* Cd3 K3 Na3 Pb2 S12 Sn1 (No. 5): DFT (LDA) (remark: doubtful: it includes the strain energy of another functional's geometry) energy of mixing from KNaCdSnS4 and KNaCdPbS4 in the I-4 structure 0.117 meV/atom